Formula & Space group & System & Functional & Remark & Result \\
\hline
gallium(III) nitride & - & Al_Ga-F_N complex, charge +1, spin 1/2, about Cs symmetry, nucleus: N with 4 Ga at 1.91 to 1.97 Å, 3.75 Å from the atom with the most spin, mean of 2 alike & r2SCAN on HSE06 geometries & this charge is never the stable one & ¹⁴N quadrupole coupling constant e²qQ/h 0.53 MHz; Voronoi atomic spin population ρ 0.026 electrons \\
wurtzite AlN & P63mc & Be on Al's site next to C on N's site, charge -1, spin 1/2, about C3v symmetry, nucleus: N with 1 Be at 1.77 Å and 3 Al at 1.88 to 1.89 Å, 3.09 Å from the atom with the most spin, mean of 3 alike & r2SCAN on HSE06 geometries & - & ¹⁴N quadrupole coupling constant e²qQ/h -0.27 MHz; Voronoi atomic spin population ρ 0.034 electrons \\
h-boron nitride & - & Si_B-V_B complex, at the measured lattice, charge -1, spin 1/2, about C1 symmetry, nucleus: N with 3 B at 1.43 to 1.47 Å, 2.43 Å from the atom with the most spin & r2SCAN on HSE06 geometries & - & ¹⁴N quadrupole coupling constant e²qQ/h 0.09 MHz; Voronoi atomic spin population ρ 0.029 electrons \\
beta-silicon nitride & - & Al_Si-Si_N complex, charge +1, spin 1/2, on the N site with 3 Si at a mean 1.73 Å, about C1 symmetry, nucleus: N with 2 Si at 1.68 to 1.71 Å and 1 Al at 1.79 Å, 2.67 Å from the atom with the most spin & PBEsol on HSE06 geometries & this charge is never the stable one; the sign means little, as η is near 1 & ¹⁴N quadrupole coupling constant e²qQ/h -0.94 MHz \\